DFT results

Q: What does MACE-MPA-0 (machine-learned potential) give for tetragonal HfNi3Zn4 (space group I4/mmm) (on the lattice of HfTi3Zn4)?
A: The lowest zone-center optical phonon frequency (negative if imaginary) is -34.73 cm-1.

Q: What does BEEF-vdW give for I2BrF (space group C2/m)?
A: The electron band mass is 1.84 m₀.

Task: estimate the WC result for FePdCu2 (space group P4mm) (+2% uniaxial strain along [100]).
Answer: electronic DOS in a window of about ±0.2 eV centered on the Fermi energy 0.608 states/eV per atom, Fermi velocity averaged over the Fermi surface 4.117 10⁵ m/s, spin polarization near the Fermi level -48.59 % and highest spin moment of any atom 2.865 Bohr magnetons

Q: What does WC give for tetragonal hafnium germanate (space group I41/amd)?
A: The calculated Eg^dir is 4.288 eV.